Simulation summary

non-crystalline In–Ga–Zn oxide with [In]:[Ga]:[Zn] = 2:1:1, In atom (bonded to 6 O; 3.79 Å from the defect) at an O vacancy holding two H (charge 0; as two H on metals; the missing O was bonded to 2 Ga and 1 Zn; nearest metals Ga at 1.9 Å, Zn at 1.9 Å, Ga at 2.2 Å, Ga at 2.8 Å and In at 3.6 Å)
functional: LAK on r2SCAN geometries
remark: such values missed their lab check, which had only other elements; a learned potential made the glass; includes a lasting rearrangement of the glass; the sign means little, as η is near 1
C_Q(¹¹⁵In): -118 MHz

wurtzite Al0.67Sc0.33N with In on 16.7% of the cation sites, stress-free, one quasi-random Al24Sc16In8N48 cell
functional: r2SCAN+rVV10
mean Bader net atomic charge on aluminum: 2.49 e
mean Bader net atomic charge on scandium: 1.89 e
mean Bader net atomic charge on indium: 1.53 e
mean Bader net atomic charge on nitrogen: -2.13 e

step from cyclo[CH2CH2CHCHCH2CHCHCH]* and O* (initial state) to cyclo[CH2CHCHCH2CHCHCHCH]* and OH* (final state) on the Cu(111) facet
functional: optB88-vdW//rev-vdW-DF2
remark: not checked against measurements
ΔE of reaction with adsorbates at infinite separation: -0.13 eV

loss of one H atom from adsorbed NH3 to the Al/Co-terminated CoAl(110) surface, leaving NH2* and H*
functional: r2SCAN+rVV10//rev-vdW-DF2
remark: the same calculation in rev-vdW-DF2 missed its lab check; the slab's lower magnetic state isn't used
activation barrier relative to the adsorbed reactant: 0.95 eV
E_TS − E(gas-phase reactant): -0.17 eV

H-atom loss on electron ionization of gaseous CH2FCH=CH2 (products: CH2FCCH2⁺ + H + 2 e⁻), parent molecule: 3-fluoropropene
functional: r2SCAN-D4//ωB97X-D3(BJ)
0 K thermochemical limit for the reaction: 12.49 eV

reaction Ru(tmm)* + O* → Ru(CH2C(CH)CH2)* + OH* on Ru(10-15), tmm: trimethylenemethane
functional: r2SCAN+rVV10//rev-vdW-DF2
remark: this method puts whole depositions too far uphill
ΔE of reaction with adsorbates at infinite separation: 0.17 eV

non-crystalline In–Ga–Zn oxide with [In]:[Ga]:[Zn] = 2:1:2, O atom (bonded to 1 In and 2 Ga at 1.88 to 2.31 Å), defect-free, quenched sample 1
functional: r2SCAN with semicore states
remark: such values missed their lab check; a learned potential made the glass
nuclear quadrupole coupling constant C_Q of ¹⁷O: 5.21 MHz

reaction RhO(MeCp)* → Rh(MeCp)* + O* on Rh(111)
functional: RPBE//rev-vdW-DF2
remark: this method puts whole depositions too far uphill
ΔE of reaction with adsorbates at infinite separation: -0.34 eV

electron-impact dissociative attachment of AsOI2 gas forming AsOI and I⁻
functional: ωB97M-V//ωB97X-D3(BJ)
remark: not checked against measurements
0 K thermochemical limit for the reaction: -2.61 eV

alpha-quartz silicon dioxide, O_i-Sn_Si complex, charge +2, spin 1, about C1 symmetry
functional: hybrid DFT (HSE06)
total oxygen spin population: 1.98 electrons
total silicon spin population: 0.02 electrons
total tin spin population: 0.00 electrons

zinc-blende GeSi in F-43m, W on Ge's site
functional: DD-RSH-CAM
zero-phonon transition energy for hole capture by the q = -1 defect: 0.78 eV
relaxation energy E_rel (hole capture, initial charge -1): 0.13 eV
avg. phonon energy (h⁺ capture at q = -1): 42 meV
S (Huang–Rhys, lower bound) for h⁺ capture at q = -1: 3.1
classical barrier for nonradiative hole capture in charge state -1: 0.82 eV
luminescence band maximum for radiative capture of a hole by the defect with charge -1: 0.65 eV

amorphous HfO2 with 6.7 OH per nm², reaction C3H9OSi* + H* → C3H10OSi at a full inhibitor layer of methoxytrimethylsilane (bound by SiMe3(OMe) + H* → SiC3H9* + CH4O; 2.5 per nm²), 1.19 nm² cell
functional: transition-state theory on ωB97M-V//r2SCAN+rVV10
remark: r2SCAN+rVV10 missed its lab check on layers' densities and losses; one patch of a glass that a learned potential made
activation energy of the forward reaction from the local Arrhenius slope at 250 °C: 0.78 eV
log10 of the first-order rate constant of the forward reaction in s⁻¹ at 250 °C: 4.9
lg(k_rev/s⁻¹), T = 250 °C: 12.9
Arrhenius desorption energy E_des of the gaseous product, T = 250 °C: 1.45 eV
base-10 logarithm of the product desorption rate constant in s⁻¹ at 250 °C: 4.4

gas-phase ion-pair formation e⁻ + Sn(tBu)(NMe2) → Sn(NMe2)⁻ + tBu⁺ + e⁻
functional: ωB97M-V//ωB97X-D3(BJ)
remark: not checked against measurements
0 K thermochemical limit for the reaction: 7.90 eV

gaseous AlCl2F
functional: PBE0-D3(BJ)
Al-Cl bond length (central atom to ligand): 2.064 Å
Al-F bond length (central atom to ligand): 1.633 Å
IAO atomic charge at the Al center: 1.30 e
q(Al) from Bader analysis, central atom: 2.46 e

N/IrSi(011), Si-terminated, axes b < a < c, 1.57 nm² cell
functional: rev-vdW-DF2
remark: not checked against measurements; the surface itself rearranges; lies above a mixture of thinner and denser layers in rev-vdW-DF2
E_f per adsorbate at 2.5 nm⁻² (average, referenced to N2(g)): 0.73 eV
E_f per adsorbate at 5.1 nm⁻² (average, referenced to N2(g)): 0.65 eV

strontium–tin neutral-atom pair in isolation, lowest electronic state found, head-on collision, by centre-of-mass energy
functional: scalar-relativistic MP2
remark: not checked against measurements
r_min at 1 eV: 2.425 Å
r_min at 3 eV: 2.211 Å
r_min at 10 eV: 1.855 Å
r_min at 30 eV: 1.545 Å
r_min at 100 eV: 1.214 Å
r_min at 300 eV: 0.940 Å

ditantalum nitride in P-31m, #162, Au_Ta center, rich limits set by the pure elements or spontaneous vacancies, ignoring other compounds
functional: DFT (r2SCAN)
remark: not checked against measurements
E_sol(Au), Ta-rich, μ_Au = E_bulk(Au): 3.44 eV
E_sol(Au), N-rich, μ_Au = E_bulk(Au): 1.90 eV

gas-phase reaction Zn(C2H5)(hfac) → Zn(C2H5) + hfac, hfac: hexafluoroacetylacetonate
functional: r2SCAN+rVV10//PBE0-D3(BJ)
remark: not checked against measurements
heat of reaction, ΔH, at 298 K: 424.4 kJ/mol

bare TiN(100), C atom (bonded to H, 2 C and Hf; one of 5 alike) of intact adsorbed HfCp(NMe2)3, coverage 0.86 per nm²
functional: RPBE ΔSCF on r2SCAN+rVV10 geometries
remark: not checked against measurements; the hole is probably overscreened in this small cell; a charge-transfer final state, so the main line may lie higher
core-level C 1s binding-energy shift (relative to C bonded to H, 2 C and Hf in gaseous HfCp(NMe2)3, after adding the adsorbate-free surface's work function): -1.74 eV

non-crystalline In–Ga–Zn oxide with [In]:[Ga]:[Zn] = 5:1:6, O atom (neighbours Zn at 2.00 Å (which has 3 O), In at 2.09 Å (5 O), Zn at 2.17 Å (5 O), Zn at 2.19 Å (4 O); 2.9 Å from the defect) at an O vacancy (charge 0; the missing O was bonded to 2 In and 2 Zn; nearest metals In at 1.6 Å, Zn at 1.8 Å, Zn at 2.1 Å, In at 2.3 Å and Ga at 3.7 Å), 1 eV broadening, energy scale calibrated to ZnO's measured peak
functional: LAK with a full core hole on r2SCAN geometries
remark: such values missed their lab check; a learned potential made the glass
E_peak (O K-edge XAS, peak 5 of 5): 546.3 eV

amorphous form of In2O3, O atom (neighbours In at 2.10 Å (which has 5 O), In at 2.25 Å (6 O), In at 2.25 Å (6 O), In at 2.30 Å (6 O)), defect-free, quenched sample 1, 1 eV broadening, energy scale calibrated to ZnO's measured peak
functional: LAK with a full core hole on r2SCAN geometries
remark: not checked against measurements; a learned potential made the glass
O K-edge XAS peak cross-section (1st of 2 peaks): 1.04 Mb
absolute height of the 2nd of 2 peaks in the oxygen K-edge absorption spectrum: 0.85 Mb

pristine Pt(111), one impact of a neutral 4 eV Xe atom, incident at 45° from the normal, on a line that passes 0.97 Å from Pt at the top and 1.34 Å from Pt at the top, slab at 0 K, depths below the host's highest atom, negative above it
functional: r2SCAN molecular dynamics
remark: one trajectory, not a mean
increase in potential energy at t = 1.3 fs: -0.06 eV
increase in potential energy at t = 27.2 fs: -0.10 eV
increase in potential energy at t = 53.6 fs: -0.13 eV
increase in potential energy at t = 80.1 fs: -0.05 eV
increase in potential energy at t = 107.2 fs: 0.44 eV
increase in potential energy at t = 136.8 fs: 1.24 eV

cluster of 4 Rh atoms on a 1L h-BN sheet, lowest form found, unreacted with the surface
functional: r2SCAN+rVV10
remark: this method missed its lab check
binding energy per atom relative to isolated adatoms (positive = bound): 1.80 eV
detachment energy of one atom to an isolated adatom: 3.04 eV
energy per atom relative to the bulk metal: 2.98 eV
E_bind per atom, free-atom reference (positive = stable): 2.80 eV
splitting energy into 2-atom + 2-atom adsorbed clusters: 3.75 eV

third transition state in the aqueous cleavage of the Si-Si bond of SiH(OH)-SiH2 in the ring SiH(OH)(SiH2)4 (a cluster model of amorphous silicon) by HF2⁻, 3 further explicit waters, etchant at 1 mol/L, associative path; at this point: 2 H transfers
functional: B3LYP-D4/C-PCM
Si–Si_LG distance (LG: leaving group): 4.132 Å
absolute value of the imaginary frequency: 890 cm-1

a single Ti adatom on monolayer 1T-HfS2
functional: rev-vdW-DF2
remark: the same calculation in r2SCAN+rVV10 missed its lab check on metal adatoms
energy change on adsorbing an isolated atom on the surface (negative if bound): -4.688 eV

aqueous cleavage of the Al-O bond of [Al(OH)3-OSi(OH)3]⁻ (a cluster model of a silicate of Al) by water, 3 further explicit waters, in pure water, hydrolysis
functional: PBE0-D3(BJ)/SMD//B3LYP-D4
remark: this method missed its lab check; includes the metal's uptake of water; the metal may hold too few waters; forms with a further bridge, which can be much lower, were left out
reactant-complex free energy at 25 °C, referenced to the free reactants: -6.5 kJ/mol
Gibbs energy of the transition state relative to the separated reactants (Al-O breaks and 2 H transfers, 25 °C): 60.2 kJ/mol
relative free energy of the product complex (PC) at 25 °C, with the sum of the isolated reactants set to zero: 8.5 kJ/mol

rutile modification of TiO2, (101) film clamped to the lattice of IrO2, space group P21/c, the ideal rutile cell's axes
functional: DFT-LDA
remark: not checked against measurements
lattice constant a: 4.603 Å
lattice parameter b: 4.440 Å
c lattice parameter: 2.927 Å
V/f.u.: 29.91 Å³
maximum absolute deviation of the lattice angles α, β, γ from 90°: 0.4 °

SiHBr2(ads) → SiHBr(ads) + Br(ads) on Si-terminated NbSi2(10-12)
functional: harmonic transition-state theory on optB88-vdW//rev-vdW-DF2
remark: the same calculation in rev-vdW-DF2 missed its lab check on barriers; no saddle, as the path falls straight to the products
200 °C forward rate constant, log10(k/s⁻¹): 12.3
300 °C forward rate constant, log10(k/s⁻¹): 12.3
400 °C forward rate constant, log10(k/s⁻¹): 12.4
log10 of the backward rate constant in site⁻¹ s⁻¹ at 300 °C and unit coverages: 6.0

gas-phase dissociative ionization e⁻ + InMe3(NH3) → InMe2(NH3) + CH3⁺ + 2 e⁻
functional: r2SCAN-D4//ωB97X-D3(BJ)
remark: not checked against measurements
0 K thermochemical limit for the reaction: 12.69 eV

H3O⁺-assisted In–As bond oxidation by H2O2 in aqueous solution for the In(OH)2(H2O)-AsH2 cluster model of InAs, 3 further explicit waters, etchant at 1 mol/L, its parts already together, multistep oxidation
functional: ωB97M-V/SMD//B3LYP-D4
remark: this method missed its lab check; the vibrations don't confirm a saddle; includes the metal's uptake of water; the metal may hold too few waters
TS4 Gibbs energy ΔG referenced to the separate reactants at 25 °C (In–As bond rupture): -310.0 kJ/mol

wurtzite CoO(0001) with 5.7 bridging OH per nm² (a model of native cobalt oxide), reaction [C4H9S]* + MoCl5 → Cl* + [C4H9S]MoCl4 at a full inhibitor layer of butanethiol (bound by BuSH + OH* → C4H9S* + H2O; 5.7 per nm²), 1.40 nm² cell, gas at 10 Pa
functional: transition-state theory on rev-vdW-DF2//r2SCAN+rVV10
remark: not checked against measurements; a higher saddle may lie on the way; from a constrained structure, not a true saddle; in the adsorbed product the ligand only bridges to the surface; its electronic state is in doubt; other bonds change too; the separated products may be too high; this method nearly closes the oxide's gap; with estimated vibrations
lg(r_net / s⁻¹) per site, competing pathways excluded, T = 250 °C: -16.6
lg(r_net / s⁻¹) per site, competing pathways excluded, T = 400 °C: -13.0
lg(r_net / s⁻¹) per site, competing pathways excluded, T = 550 °C: -10.7

fluorine–ruthenium neutral-atom pair in isolation, lowest electronic state found, head-on collision, by centre-of-mass energy
functional: scalar-relativistic CCSD(T)
remark: not checked against measurements
r_min at 1 eV: 1.425 Å
r_min at 3 eV: 1.372 Å
r_min at 10 eV: 1.256 Å
r_min at 30 eV: 1.083 Å
r_min at 100 eV: 0.854 Å
r_min at 300 eV: 0.657 Å